r2SCAN meta-GGA gives YNiAg in No. 63 a mass density of 7.54 g cm⁻³, an energy above the convex hull of competing phases of 75 meV/atom, a cohesive energy per atom of 4.15 eV per atom and a density of states at the Fermi level of 0.56 per eV per atom.

HSE06 hybrid DFT predicts that BeCdSi2P4 in I-42m has a calculated E_gap of 1.5 eV.

r2SCAN meta-GGA gives SmFeSi in No. 129 (remark: 4f moments left out) a maximum local magnetic moment of 2.41 Bohr magnetons, a volume magnetization μ0M of 0.00 T, an absolute spin polarisation at the Fermi level of 0.00 % and an energy of the lowest non-ferromagnetic order relative to the ferromagnetic state of -89 meV per magnetic atom. Experiment gives it a saturation moment per atom of 0.1 μB (PbFCl type).

r2SCAN meta-GGA gives the (11-1) surface of LaCoO3 (lanthanum cobaltite) in No. 15 an E_surf of 1.2 J m-2.

r2SCAN+rVV10 predicts that Cu8Mg16PdIn7Se32 in No. 1 has a mass density of 4.50 g cm⁻³, an energy above the convex hull of competing phases of 66 meV/atom, a cohesive energy per atom of 3.60 eV per atom and a density of states at the Fermi level of 0.11 per eV per atom.

r2SCAN+U gives Mg4VO5 in No. 12 a formation enthalpy of -2.9 eV per atom.

r2SCAN+rVV10 predicts that half-Heusler HfCoBi in F-43m has a calculated E_gap of 1.1 eV.

r2SCAN+rVV10 gives the (10-11) surface of Ti2CS in P63/mmc an E_surf of 2.4 J m-2.

r2SCAN meta-GGA gives ZrCuSiP in No. 129 a bulk elastic modulus of 146 GPa.

r2SCAN+rVV10 predicts that Mg4Ni5Sb4 in No. 160 has a bulk elastic modulus of 103 GPa.

r2SCAN meta-GGA predicts that Ca2Ni7P4 in No. 31 has a mass density of 5.94 g cm⁻³, an energy above the convex hull of competing phases of -18 meV/atom, a cohesive energy per atom of 4.65 eV per atom and a density of states at the Fermi level of 0.56 per eV per atom.

the study of adsorption in HSE06 (starting from r2SCAN's structures) predicts that BaRu2B2 (001) in No. 139 has a hybrid-DFT (HSE06) adsorption energy for *H of -0.07 eV.